First-principles data

mBEEF gives rhombohedral Cd₄ZnSSe₄ in R3m, no. 160 (remark: doubtful: it includes the strain energy of another functional's geometry) a ΔHf of -0.69 eV/atom.

DFT-r2SCAN predicts that the (110) surface of SrV2O6 in C2/m (6.7 Å film) (remark: doubtful: the cells may differ in a second way, such as a distortion that only some of them made, so their differences needn't come from the stated change) has a specific surface energy of 0.33 J/m².

DFT-PBEsol predicts that the (010) surface of orthorhombic ScAuSnS₂Se in Cmcm, no. 63 (t_film = 14.0 Å) has a specific surface energy of 0.31 J/m².

DFT-HSE06 predicts that the (100) surface of Pd6CuAs in I4/mmm (4.0 Å film) (remark: doubtful: it includes the strain energy of another functional's geometry) has a specific surface energy of 1.18 J/m².

DFT (LDA) predicts that the (100) surface of monoclinic Mo₂Sb₃ in C2/m, no. 12 (t_film = 11.8 Å) has a density of states within about 0.2 eV of the Fermi energy of 0.542 states/eV per atom.

DFT-HSE06 predicts that the neutral point defect Ag_Sb (site 1 of 2) in trigonal AgSbTe₂ in P-3m1, no. 164 (36-atom simulation cell) has a density of states within about 0.4 eV of the Fermi energy of 0.349 states/eV per atom.

DFT-r2SCAN predicts that the (10-10) surface of hexagonal Pd₆AlSn₂ in P-62m, no. 189 (t_film = 12.1 Å) has a specific surface energy of 1.28 J/m².

DFT-HSE06 predicts that the (010) surface of monoclinic La₃Pd₂Sn₄ in C2/m, no. 12 (t_film = 4.7 Å) has a calculated band-gap energy of 0.00 eV.

DFT-r2SCAN predicts that tetragonal FePt₂ in I4/mmm, no. 139 has a density of states within about 0.2 eV of the Fermi energy of 0.595 states/eV per atom, an average band velocity magnitude at EF of 5.896 10⁵ m/s, a DOS spin polarization near EF of -44.92 %, a highest spin magnetic moment among all atomic sites of 3.361 μ_B and an orbital magnetic moment of the most magnetic element of 0.043 μ_B.

rev-vdW-DF2 predicts that a nanosheet of monoclinic ThBrCl in P2₁/m, no. 11 (thickness of 2 layers) has a calculated band-gap energy of 0.00 eV.

DD-r2SCANH predicts that the neutral point defect V_Zn in monoclinic Mg₃ZnO₄ in C2/m, no. 12 (32-atom simulation cell) has a calculated largest energy gap near the Fermi level of 3.638 eV, a calculated gap between the highest occupied and lowest unoccupied levels of 1.452 eV, a total spin moment ms of the cell of 2 μ_B and a highest spin magnetic moment among all atomic sites of 0.623 μ_B.

mBEEF gives the (100) surface of tetragonal ScGeO in P4/nmm, no. 129 (t_film = 7.4 Å) a work function of 4.10 eV.

DFT-PBEsol predicts that trigonal Sc₃URe₈ in P3m1, no. 156 has a net spin moment of 0.09 μB per atom.

DFT (LDA) predicts that a neutral N vacancy (site 1 of 3) in In4N3P in Pm (32-atom cell, from the pure elements) (remark: doubtful: it includes the strain energy of another functional's geometry) has a ΔEf of 1.66 eV.

HISS gives rhombohedral LaPt₄CuGa₂ in R-3m, no. 166 a density of states within about 0.4 eV of the Fermi energy of 0.320 states/eV per atom.

HSEsol predicts that the (101) surface of TiNb2 in I4/mmm (12.4 Å film) has a density of states within about 0.2 eV of the Fermi energy of 0.892 states/eV per atom.

DFT-r2SCAN predicts that the neutral point defect V_Pt (site 4 of 5) in tetragonal MoCrPt₁₄ in P4/mmm, no. 123 (32-atom simulation cell) has a density of states within about 0.4 eV of the Fermi energy of 0.987 states/eV per atom, a DOS spin polarization near EF of 13.31 %, a total spin moment ms of the cell of 4.99 μ_B and a highest spin magnetic moment among all atomic sites of 3.084 μ_B.

r2SCAN+SOC gives the (100) surface of MgZrAg in P4/nmm (11.5 Å film) a density of states within about 0.2 eV of the Fermi energy of 0.596 states/eV per atom.

DFT (LDA) gives the (110) surface of VPdAu in I4mm (3.9 Å film) (remark: doubtful) a highest spin magnetic moment among all atomic sites of 1.157 μ_B.

SCAN+rVV10 predicts that the (100) surface of CaIr2GaSi in P4/nmm (6.2 Å film) has a density of states within about 0.2 eV of the Fermi energy of 0.422 states/eV per atom.

DFT-PBEsol predicts that trigonal Pt₁₂NbAl₁₇ in P-31m, no. 162 has a density of states within about 0.4 eV of the Fermi energy of 0.271 states/eV per atom.

DFT-PBEsol gives the neutral point defect V_Sc (next to 12 Co, 3 Sc and 1 Zr) in rhombohedral Sc₃ZrCo₈ in R3m, no. 160 (36-atom simulation cell) a DOS spin polarization near EF of -16.76 %, a total spin moment ms of the cell of 6.44 μ_B and a highest spin magnetic moment among all atomic sites of 0.754 μ_B.

DFT (LDA) predicts that orthorhombic TaGeTe₄ in Cmc2₁, no. 36 (remark: doubtful: it includes the strain energy of another functional's geometry) has a ΔHf of -0.18 eV/atom.

PET-OMat-S (machine-learned potential) gives monoclinic CoNi₂Si₃ in P2₁/m, no. 11 a volume per atom of 11.5 A^3/atom.